a-HfO$_2$/a-SiO$_2$ MIM structure (TiN(001) electrodes, added O dose of 1.7 × 10¹⁴ atoms/cm²), O atom (bonded to 3 Hf at 1.98 to 2.45 Å; 2.7 Å from the defect's centre; 2.6 Å into the amorphous HfO2 from the electrode's outer plane) at a Ti vacancy (in the electrode's outer plane against the amorphous HfO2) in a stack by r2SCAN ΔSCF (remark: atoms' shifts narrowly missed their lab check; one small model of the interface; the stack has a lower, rebuilt form; the shift's zero is unsure by a few tenths of an eV) -> O 1s core-level shift (CLS) referenced to the average binding energy 3 to 5.5 Å from the metal in amorphous HfO$_2$ with the defect absent -0.94 eV
amorphous 2:1:1 indium-gallium-zinc oxide, O atom (bonded to 3 In and 1 Ga at 1.92 to 2.36 Å), sample 8, generated by quenching, no defect introduced by r2SCAN (remark: such values missed their lab check; a learned potential made the glass; the sign means little, as η is near 1) -> ¹⁷O quadrupole coupling constant (C_Q) 3.46 MHz, electric-field-gradient (EFG) asymmetry η 0.99
wurtzite ZnO with Al on 4.17% of the cation sites and compensating vacancies on 2.08% of the cation sites, stress-free, one quasi-random Zn45Al2O48 cell, single domain by r2SCAN+rVV10 (remark: this method missed its lab check) -> d$_{33}$ 13.0 pm/V, d$_{31}$ -6.3 pm/V, d$_{15}$ -14.3 pm/V, d$_{33}$,f of a substrate-clamped film along the c axis 6.50 pm/V
quartz (SiO$_2$) (space group P3$_2$21), pair made of aluminum at the silicon position and hydrogen in an interstitial position ($\mathrm{Al_{Si}}$–$\mathrm{H_{i}}$), spin-polarized, total moment 1 μB at charge state -1 and 0 μB at charge state -2 by HSE06 (remark: one charge is never the lowest (negative U); the pair isn't bound at some charges; one vibration describes it poorly; such barriers missed their lab check, and real ones can be far lower) -> classical electron capture barrier at charge -1 from the configuration coordinate diagram 0.15 eV, E$_b$ (Marcus), electron capture, q = -1 0.03 eV, E$_b$ (Marcus), hole capture, q = -2 1.06 eV
amorphous Ga-Zn oxide (Ga:Zn = 1:2), Zn atom (bonded to 4 O; 2.49 Å from the defect) at interstitial H (charge +1; as a hydroxyl; nearest metals Zn at 2.5 Å, Zn at 2.5 Å, Zn at 2.5 Å, Zn at 2.8 Å and Zn at 2.8 Å) by LAK on r2SCAN geometries (remark: such values missed their lab check; a learned potential made the glass) -> ⁶⁷Zn NMR quadrupolar coupling parameter C_Q 18.5 MHz
4H-SiC (space group P6$_3$mc), pair made of chlorine at the carbon position and titanium at the silicon position (ClC–TiSi), 4H polytype, charge +2, spin 1/2, on the quasi-cubic site of C and the quasi-cubic site of Si, about Cs symmetry, nucleus: Si with 4 C at 1.82 to 1.91 Å, 3.23 Å from the atom with the most spin, mean of 2 alike by HSE06 (remark: the isotropic part lacks core polarization) -> ²⁹Si Fermi contact term -9.52 MHz, ²⁹Si anisotropic hyperfine parameter b (with A∥ = a + 2b) -0.87 MHz
HfO2 (space group Pca21), N on O's site, on the O site with 4 Hf neighbours at a mean 2.18 Å, net spin 0 μB at charge +5 and 1 μB at charge +4, in a metastable form at charge +4 by r2SCAN (remark: it has rearranged away from the named sites; one charge is never the lowest (negative U); an unsure charge correction; the carrier changes its orbital on the way; one vibration describes it poorly; a lower structure may be missing; such barriers missed their lab check, and real ones can be far lower) -> classical barrier for hole capture at charge state +4 (configuration-coordinate diagram) 0.97 eV
pristine tungsten (110) substrate, N atom (in NH2; bonded to 2 H, and to 2 W of the surface) of the adsorbed product of the step NH3 → NH2* + H* (NH3 dissociates at a bond to H), θ = 0.88 nm⁻² by PBEsol ΔSCF on r2SCAN+rVV10 geometries (remark: not checked against measurements; the product may have lower forms) -> E$_B$(N 1s) + Φ(adsorbate-free surface) − E$_B$(N 1s of N bonded to 3 H in gas-phase NH$_3$) -2.26 eV
non-crystalline In-Ga oxide of metal composition In:Ga = 1:5, Ga atom (bonded to 4 O; 2.57 Å from the defect) at interstitial H (charge -1; as a hydroxyl; nearest metals Ga at 2.6 Å, Ga at 2.6 Å, Ga at 2.8 Å, Ga at 2.8 Å and In at 3.0 Å) by r2SCAN (remark: such values missed their lab check; a learned potential made the glass; the structure isn't a minimum in HSE06; metals trap two of the electrons, and in HSE06 such forms are almost never as stable as charge +1; includes a lasting rearrangement of the glass) -> C_Q (e²qQ/h) of ⁷¹Ga 15.9 MHz, electric-field-gradient (EFG) asymmetry η 0.89
the gas-phase oxidative addition Pt(CH2CHCH2)2 + CH4 → PtH(CH2CHCH2)2(CH3) by transition-state theory with Eckart tunneling on r2SCAN-D4//ωB97X-D3(BJ) (remark: the same calculation in ωB97M-V missed its lab check on rates; may be far slower at low pressure) -> log₁₀ of the second-order rate constant (cm³ molecule⁻¹ s⁻¹) in the infinite-pressure limit at 100 °C -36.4, log₁₀ of the second-order rate constant (cm³ molecule⁻¹ s⁻¹) in the infinite-pressure limit at 200 °C -31.4, log₁₀ of the second-order rate constant (cm³ molecule⁻¹ s⁻¹) in the infinite-pressure limit at 300 °C -28.0, log₁₀ of the second-order rate constant (cm³ molecule⁻¹ s⁻¹) in the infinite-pressure limit at 400 °C -25.6
Si-H cleavage by OH⁻(aq) in SiH(OH)$_2$-H, 3 added explicit waters, c(etchant) = 1 mol/L, along the associative path by r2SCAN-D4/SMD//B3LYP-D4 (remark: this method missed its lab check; the change with temperature is unreliable) -> log10 of the Eyring rate constant per bond (s⁻¹) at 80 °C and 1 M etchant 5.8
diffusion of the substitutional S–Ru-vacancy pair along the Σ3 (112)[1$\bar{1}$0] STGB of CsCl-type RuAl by r2SCAN (remark: not checked against measurements; the defect's lowest form includes an antisite, and might come apart; a path might leave an antisite behind) -> migration energy along [1$\bar{1}$0] 2.41 eV, migration energy along [11$\bar{1}$] 2.70 eV, excess migration barrier over bulk for the easiest direction 0.24 eV, migration barrier in the easiest direction minus the bulk's, plus the segregation energy -0.43 eV
Ta-doped Zn$_2$SnO$_4$ (P$_{4122}$), 12.5% Ta_Sn, 1.5×10²¹ cm⁻³, periodic neutral impurities, r2SCAN lattice of the undoped host, spin-orbit coupling neglected by r2SCAN (remark: not checked against measurements) -> height of the Fermi level above the conduction band bottom in the undoped crystal with the same free-electron density and a uniform neutralising background 1.388 eV
cuprite Cu$_2$O, potassium diffusing interstitially, path: the lowest for long-range travel, charge +1 by r2SCAN (remark: a rival form or path lies close; it may have changed its form; not checked against measurements) -> minimum hopping barrier among orientations at ε$_{biaxial}$ = -2% in the (001) plane 0.272 eV
SiH3SiH2 adsorbed on Ru/Si-terminated CsCl-type RuSi(110) precovered with 6.2 CO per nm², surface cell area 0.97 nm² by r2SCAN+rVV10//rev-vdW-DF2 (remark: the same calculation in rev-vdW-DF2 missed its lab check on clean surfaces) -> E$_f$ (vs. SiH$_4$(g), H$_2$(g)) -1.33 eV
perovskite BaTiO$_3$ with 1 In_Ti and 1 Nb_Ti substitutions in 8 formula units, lowest-energy configuration found, zero stress, space group Cm, pseudocubic axes with a ≤ b ≤ c by LDA (remark: the same calculation in PBEsol on the r2SCAN+rVV10 structure missed its lab check) -> high-frequency dielectric constant along a 5.82, ε$_∞$ (E ∥ b) 5.82, optical permittivity ε$_∞$ along c 5.60
bixbyite-phase Y$_2$O$_3$(111) after hydroxylation, with 3.1 OH/nm² in bridging positions, C atom (in C2H5S; bonded to 3 H and C) of reacted EtSH (split into C2H5S (on Y) and H (on O)), θ = 0.52 nm⁻² by HSE06 ΔSCF on r2SCAN+rVV10 geometries (remark: its lab check passed, but had no case like this; other products may be lower) -> C 1s BE (vs. E$_{vac}$ of the adsorbate-free surface, one-point calibration to experiment) 289.14 eV
low-density a-InGaZnO$_4$ (ρ = 5.24 g/cm³), O atom (neighbours Zn at 1.90 Å (which has 4 O), Ga at 1.92 Å (4 O), Zn at 2.02 Å (4 O), Zn at 2.04 Å (4 O)), pristine, quenched model 7, 1 eV broadening, energies calibrated against the measured ZnO peak by LAK with a full core hole on r2SCAN geometries (remark: such values missed their lab check; a learned potential made the glass) -> photon energy at which the O K-edge absorption cross section first reaches 0.25 Mb 532.60 eV, intensity-weighted mean energy of the O K-edge absorption (528–548 eV) 538.64 eV, energy position E$_{max}$ of the only O K-edge XAS maximum 535.8 eV
tetragonal Ti-Al compound TiAl (space group P4/mmm), helium in an interstitial position ($\mathrm{He_{i}}$), alternative low-energy configuration, He coordinated to 2 Ti and 2 Al, 1.57 Å from the closest Ti site of the defect-free lattice by r2SCAN (remark: run without spin, though r2SCAN would give the crystal moments; rough, from a coarse k-mesh) -> trace of the relaxation volume tensor 8.6 Å^3
gaseous CuH(vtms), name: hydrido(vinyltrimethylsilane)copper by CCSD(T)//ωB97X-D3(BJ) (remark: not checked against measurements) -> vertical ionization energy 8.53 eV, adiabatic ionization energy (rearranged cation) 7.69 eV, EA (adiabatic) 0.44 eV, VDE (anion) 0.72 eV
amorphous 2:1:3 indium-gallium-zinc oxide, Zn atom (bonded to 4 O at 1.95 to 2.21 Å), sample 6, generated by quenching, no defect introduced by r2SCAN (remark: such values missed their lab check; a learned potential made the glass) -> ⁶⁷Zn NMR quadrupolar coupling parameter C_Q 29.1 MHz, electric-field-gradient (EFG) asymmetry η 0.59
unpassivated (0001) face of hexagonal La$_2$O$_3$, ordered monolayer of the thiol C10H5F17S (R-SH → RS* + H*, R = 1H,1H,2H,2H-perfluorodecyl, H* on a surface anion), packing density 3.74 molecules/nm², 2 per supercell by BEEF-vdW on rev-vdW-DF2 geometries (remark: this kind of calculation missed its lab check; such changes were mostly too negative; includes a rearrangement of the surface) -> Φ$_{coated}$ − Φ$_{uncoated}$ (step in E$_{vac}$ at zero band bending) 1.44 eV
Al(CH3)Br adsorbed on Al-terminated D023-ZrAl3(110) by optB88-vdW//rev-vdW-DF2 (remark: the same calculation in rev-vdW-DF2 missed its lab check) -> formation energy w.r.t. Al(s) + HBr(g) + CH$_4$(g) + H$_2$(g) -1.83 eV
reaction MoH2(Cp)* → MoH(Cp)* + H* on Mo/Si-terminated tetragonal MoSi2(110) by RPBE//rev-vdW-DF2 (remark: this method puts whole depositions too far uphill) -> Δ$_r$E for separately adsorbed species -0.13 eV
luzonite Ga$_3$AlAs$_4$ (space group P$\bar{4}$3m), ruthenium at the gallium position (RuGa), ordered alloy by r2SCAN (remark: this charge state isn't settled) -> Bader charge of the Ru atom in charge state -1 0.11 e
*Co(CH$_2$CHCH$_2$) → *Co(CH$_2$CHCH) + *H on the Co/Si-terminated CoSi$_2$(110) facet by optB88-vdW//rev-vdW-DF2 (remark: this method puts whole depositions too far uphill) -> Δ$_r$E for separately adsorbed species 0.18 eV
pristine palladium (111) substrate, surface Pd atom (bonded to H and 9 Pd; level with the adsorbate-free surface's top heavy atom; one of 2 alike) beside reacted SiH(NMe2)3 (split into C6H18N3Si (on Pd) and H (on Pd)), θ = 0.95 nm⁻² by r2SCAN on r2SCAN+rVV10 geometries (remark: other products may be lower) -> ground-state Bader charge of Pd 0.00 e, atoms-in-molecules (AIM) charge on Pd with the core vacancy present and its charge counted 0.19 e
near-interface Zn_Hf in an a-HfO$_2$/a-InGa$_3$Zn$_2$O$_8$ stack, a-InGa$_3$Zn$_2$O$_8$ side, 0.1 Å from interface 1, site with 6 O nearest neighbors by r2SCAN (remark: one site in one model; includes a wider rearrangement of the stack; not converged with the cell's size; its depth differs with its charge; the same calculation in HSE06 missed its lab check) -> effective correlation energy U_eff at charge state -1 0.25 eV
pristine (0001) facet of Re, ordered monolayer of the amine C10H6F17N (R-NH2 → RNH2*, R = 1H,1H,2H,2H-perfluorodecyl) by optB88-vdW on rev-vdW-DF2 geometries (remark: not checked against measurements; a small difference, which magnifies errors) -> grafting energy per additional molecule between grafting densities of 2.54 and 3.05 nm⁻² (negative = favourable) -1.6 eV, grafting energy per additional molecule between grafting densities of 3.05 and 3.81 nm⁻² (negative = favourable) -2.2 eV
rutile SnO$_2$, cobalt at the tin position (CoSn), spin state with total moment 3 μB for defect charge 0 and 4 μB for defect charge -1, metastable form of the defect at charge 0 by r2SCAN (remark: a lower electronic state was found; such energies were too low in their lab check) -> vertical photoluminescence energy for electron capture at charge 0 0.19 eV, vertical photoionization energy for hole emission from charge state 0 1.59 eV
freestanding anatase-phase (I41/amd) TiO$_2$ nanosheet with (110) faces and 12 cation layers, 1 HF adsorbed on each surface per 25 Å² cell by r2SCAN+rVV10 (remark: not checked against measurements) -> effective coordination number (ECN) in cation layer 1 from the surface, top and bottom averaged 4.6, effective coordination number (ECN) in cation layer 2 from the surface, top and bottom averaged 5.75, effective coordination number (ECN) in cation layer 3 from the surface, top and bottom averaged 5.9, effective coordination number (ECN) in cation layer 4 from the surface, top and bottom averaged 5.9, effective coordination number (ECN) in cation layer 5 from the surface, top and bottom averaged 6.0, effective coordination number (ECN) in cation layer 6 from the surface, top and bottom averaged 6.0
amorphous Nb$_2$O$_5$ with one added Rh atom, charge state 0, averaged over cells by r2SCAN (remark: not checked against measurements; a learned potential made the glass) -> overall barrier to travel 10 Å from the most stable position 1.31 eV